Task: estimate the r2SCAN on PBEsol geometries result for niobium atoms randomly occupying rhodium lattice sites in Rh (space group Fm-3m, #225) (2.9 defects per 100 lattice sites).
Answer: N(E<sub>F</sub>) 1.1 states/(eV atom)

Task: estimate the r2SCAN result for the carbon-fluorine pair (C<sub>Ge</sub>–F<sub>i</sub>) in Ge (at the measured lattice, charge +1, Cs symmetry, local vibrational mode: the 2nd highest of 4).
Answer: ¹²C→¹³C isotope shift of the harmonic frequency for the defect's C atom -17.4 cm-1

Q: What does r2SCAN give for Ca dissolved in VN (space group P-6m2, #187) (chemical potentials bounded by the elemental phases or spontaneous vacancy formation, competing compounds not considered) (remark: this method missed its lab check; a structure wasn't relaxed in its final electronic state; this route is in doubt)?
A: The activation energy for V-vacancy-mediated diffusion at equilibrium under V-rich conditions, referenced to the most stable site is 6.37 eV and the equilibrium activation energy for diffusion by the V vacancy mechanism, relative to its most stable site (N-rich limit) is 3.66 eV.

Task: estimate the rev-vdW-DF2 on r2SCAN+rVV10 geometries result for the reaction P-O + CH3OH → P-OCH3 + H-O of one molecule with one P-O bond in phosphorus-doped oxide (PSG) with 1 P per 8 Si (Si<sub>32</sub>P<sub>4</sub>O<sub>74</sub> cell) (for cleavage of one typical 1.56 Å bond between the P under attack (bound to 4 O) and the departing O (bound to 1 P and 1 Si, bond angle 144°)) (remark: not checked against measurements; the glass is a bond-switching model).
Answer: insertion energy of the intact molecule from the gas phase to a site beside the bond in the empty glass -0.58 eV

Task: estimate the HSE06 result for the cadmium-phosphorus pair (Cd<sub>Ga</sub>–P<sub>N</sub>) in GaN (charge 0, spin 1/2, about Cs symmetry, nucleus: P with 3 Ga at 2.22 to 2.23 Å and 1 Cd at 2.42 Å, part of the defect and with the most spin) (remark: the isotropic part lacks core polarization).
Answer: eigenvalue of A(³¹P) closest to zero -82.7 MHz, median-magnitude eigenvalue of A(³¹P) -82.9 MHz and ³¹P A-tensor principal component of greatest magnitude 510 MHz

Q: What does HSE06 give for the nitrogen-vacancy pair (N<sub>O</sub>–V<sub>O</sub>) in monoclinic Ga<sub>2</sub>O<sub>3</sub> (4-fold Ga-coordinated O site (mean distance 2.01 Å) and 3-fold Ga-coordinated O site (mean distance 1.87 Å), total magnetic moment 1 μB for q = +2 and 0 μB for q = +1, metastable configuration for q = +1) (remark: the host also self-traps holes; such barriers missed their lab check, and real ones can be far lower)?
A: The classical barrier for hole capture at charge state +1 (configuration-coordinate diagram) is 0.35 eV and the Marcus hole-capture barrier, q = +1 is 0.31 eV.

Task: estimate the r2SCAN+rVV10 result for the reaction O-H* + Mg(EtCp)2 → O-Mg(EtCp)* + EtCpH (first ligand exchange) on low-cristobalite SiO<sub>2</sub>(101) carrying 4.9 single (Q³) SiOH groups per 100 Å² (computational cell spanning 1.63 nm^2) (remark: this method missed its lab check on barriers; the path ends above the lowest product, and the step's own rise may be far lower).
Answer: overall activation energy (maximum energy increase from any state to any later state, including desorption) 1.19 eV

Task: estimate the ωB97M-V//r2SCAN+rVV10 result for the reaction O-H* + TiBr4 → O-TiBr3* + HBr (first ligand exchange) on anatase TiO<sub>2</sub>(001) ALD starting surface with 4.7 terminal hydroxyls (OH) per nm² (1.28 nm² simulation cell) (remark: not checked against measurements; other bonds change too).
Answer: E<sub>ads</sub> before reaction (negative = bound) -1.09 eV

Task: estimate the rev-vdW-DF2 result for the reaction Co(acac)2* → Co(acac)* + acac* on Co/Si-terminated CoSi(100) precovered with 14.1 Si per nm² (1.56 nm² cell, acac: acetylacetonate) (remark: this method missed its lab check on clean surfaces' barriers; the surface itself rearranges; an adsorbed state may be short-lived; DFT didn't follow the whole path).
Answer: activation barrier relative to the adsorbed reactant 0.84 eV

Task: estimate the optB88-vdW//rev-vdW-DF2 result for the reaction MoO<sub>2</sub>(acac)2* → MoO(acac)2* + O* on Mo(321) precovered with 5.4 Al per nm² (1.67 nm² cell, acac: acetylacetonate) (remark: the same calculation in rev-vdW-DF2 missed its lab check on clean surfaces' barriers; the clean surface was searched harder than the layer).
Answer: ΔΔE_TS (covered − clean, each vs. gas phase) 1.08 eV

Q: What does ωB97M-V//ωB97X-D3(BJ) give for the Fe(CO)<sub>3</sub>(N<sub>2</sub>)⁺ + CO + 2e⁻ channel in electron ionization of gas-phase Fe(CO)<sub>4</sub>(N<sub>2</sub>) (remark: far from the other functionals; the double hybrid and the other functionals disagree; a ground state's spin is unsure)?
A: The thermochemical threshold at 0 K is 7.59 eV.

Task: estimate the HSE06 result for manganese replacing zinc in zinc-blende ZnS (space group F-43m, #216) (ground-state structure at each charge state q) (remark: not checked against measurements).
Answer: Ω<sub>rel</sub> at q = 0 4.7 Å^3, slope of the defect formation energy versus biaxial strain in the (001) plane (tensile positive) for charge state 0 -18 meV/% and formation energy change per unit tensile strain under [110] uniaxial stress, defect charge 0 -9 meV/%